DFT results

With r²SCAN, we obtain for CaLa₄Y₃S₈ (R3̄m, no. 166) an optical dielectric constant (real part, 633 nm) of -2.8 and an imaginary part of the dielectric function at 633 nm of 2.1. Calculations on LaAu₂Ga₂ (I4/mmm, no. 139) with r²SCAN yield an optical dielectric constant (real part, 633 nm) of -9.1 and an imaginary part of the dielectric function at 633 nm of 16. With r2SCAN+rVV10, we obtain for CoRuSe₂ (P4̄m2, no. 115) an optical dielectric constant (real part, 633 nm) of 3.4 and an imaginary part of the dielectric function at 633 nm of 16. Calculations on Ti4N3S (P63/mmc) with r²SCAN yield an optical dielectric constant (real part, 633 nm) of -20 and an imaginary part of the dielectric function at 633 nm of 16. Calculations on SrRh₂GaSn (P4/nmm, no. 129) with r²SCAN yield an optical dielectric constant (real part, 633 nm) of -4.8 and an imaginary part of the dielectric function at 633 nm of 16. Calculations on W₃CrB₃ (Cmcm, no. 63) with r²SCAN yield an optical dielectric constant (real part, 633 nm) of -6.2 and an imaginary part of the dielectric function at 633 nm of 20. With r²SCAN, we obtain for VMn₂Zn (P4/mmm, no. 123) an optical dielectric constant (real part, 633 nm) of 14 and an imaginary part of the dielectric function at 633 nm of 20. With r²SCAN, we obtain for Ho₅Tl₃ (P6₃/mcm, no. 193) an optical dielectric constant (real part, 633 nm) of 1.3 and an imaginary part of the dielectric function at 633 nm of 18. Calculations on MnFeCo₂ (P4/mmm, no. 123) with r²SCAN yield an optical dielectric constant (real part, 633 nm) of 3.2 and an imaginary part of the dielectric function at 633 nm of 23. With r²SCAN, we obtain for Sr₂Ir₃PdGa₄ (P4̄m2, no. 115) an optical dielectric constant (real part, 633 nm) of -6.1 and an imaginary part of the dielectric function at 633 nm of 22. Calculations on TaRuRhPd (Pmmm, no. 47) with r²SCAN yield an optical dielectric constant (real part, 633 nm) of 12 and an imaginary part of the dielectric function at 633 nm of 45. Calculations on Sc₂Se (C2/m, no. 12) with r²SCAN yield an optical dielectric constant (real part, 633 nm) of 4.2 and an imaginary part of the dielectric function at 633 nm of 13. With r²SCAN, we obtain for Ba₃Zn₂In₂Ge₄ (P3̄m1, no. 164) an optical dielectric constant (real part, 633 nm) of 6.1 and an imaginary part of the dielectric function at 633 nm of 16. With r2SCAN+rVV10, we obtain for Ba₂GaSbAs (P2₁/m, no. 11) an optical dielectric constant (real part, 633 nm) of 7.3 and an imaginary part of the dielectric function at 633 nm of 6.3. With r²SCAN, we obtain for Sr3Ir2Ga4 (C2/m) an optical dielectric constant (real part, 633 nm) of -0.04 and an imaginary part of the dielectric function at 633 nm of 18. Calculations on Tl₂Ta₂O₇ (Fd3̄m, no. 227) with r²SCAN yield an optical dielectric constant (real part, 633 nm) of 3.9 and an imaginary part of the dielectric function at 633 nm of 0.09. Calculations on Y₂Rh₅Al₂Sn (P4/mbm, no. 127) with r²SCAN yield an optical dielectric constant (real part, 633 nm) of -2.3 and an imaginary part of the dielectric function at 633 nm of 20. With r²SCAN, we obtain for PtAuAl4 (P4/mmm) an optical dielectric constant (real part, 633 nm) of -13 and an imaginary part of the dielectric function at 633 nm of 3.3. With r²SCAN, we obtain for La₃Pd₂In₃ (P6̄2m, no. 189) an optical dielectric constant (real part, 633 nm) of -4.1 and an imaginary part of the dielectric function at 633 nm of 15. Calculations on Sr₂IrZn₆ (P3̄m1, no. 164) with r²SCAN yield an optical dielectric constant (real part, 633 nm) of -6.5 and an imaginary part of the dielectric function at 633 nm of 17. Calculations on Heusler DyPd₂Sn with r²SCAN yield an optical dielectric constant (real part, 633 nm) of -5.3 and an imaginary part of the dielectric function at 633 nm of 13. Calculations on AuZnIn₄ (P4/mmm, no. 123) with r²SCAN yield an optical dielectric constant (real part, 633 nm) of -34 and an imaginary part of the dielectric function at 633 nm of 30. Calculations on HfPdGa₂ (P4/mmm, no. 123) with r²SCAN yield an optical dielectric constant (real part, 633 nm) of -1.7 and an imaginary part of the dielectric function at 633 nm of 18. With r²SCAN, we obtain for Sr₂Rh₄InGa₃ (P4̄m2, no. 115) an optical dielectric constant (real part, 633 nm) of -6.9 and an imaginary part of the dielectric function at 633 nm of 17.